{"compound": "inverse Heusler Fe₂NiGa(110)", "system": "d_slab = 6.0 Å", "method": "PBEsol", "magnetic moment [μB/atom]": 1.28}
{"compound": "Ti₄AlSb (titanium aluminum antimonide)", "space_group": "C2/m, monoclinic", "method": "HSE06", "remark": "doubtful: it includes the strain energy of another functional's geometry", "heat of formation [eV atom⁻¹]": -0.40}
{"compound": "CaPS3", "system": "neutral Ca vacancy in a sheet, 40-atom cell", "method": "PBEsol", "ionization potential [eV]": 6.66}
{"compound": "AuSb₂F₁₂", "space_group": "P-1, triclinic", "system": "neutral Cuᵢ, 30-atom cell, chemical potentials of the pure elements", "method": "SevenNet-0 (machine-learned potential)", "remark": "doubtful: it includes the strain energy of another functional's geometry", "E_f [eV]": -0.12}
{"compound": "BaCdOSe", "space_group": "P6₃mc, hexagonal", "system": "neutral Cdᵢ, cell size N_atoms = 32", "method": "r2SCAN", "calculated maximum gap around the Fermi energy [eV]": 1.271, "calculated HOMO-LUMO energy gap ΔE_HL [eV]": 0.655}
{"compound": "CdZn₃S₃Se", "space_group": "Amm2, orthorhombic", "system": "Te_S (next to 4 Zn), 1 of 12 replaced", "method": "r2SCANh", "calculated maximum gap around the Fermi energy [eV]": 2.297, "calculated HOMO-LUMO energy gap ΔE_HL [eV]": 2.297}
{"compound": "Ca₂Mg₂Cu intermetallic", "system": "(11-20) film, around 8 Å in thickness, indices relative to the ordered structure's axes", "method": "HSE06", "calculated band gap E_g [eV]": 0.00}
{"compound": "MgIn₂SiN₄", "space_group": "I-42m, tetragonal", "method": "MS2", "calculated band gap E_g [eV]": 1.36}